tetragonal TiTaN2 (I41/amd), Sb in an interstitial position, atomically ordered alloy
functional: PBEsol on r2SCAN geometries
remark: not checked against measurements; it pushes an atom of N off its site
dissolution energy of Sb, referenced to bulk Sb: 12.88 eV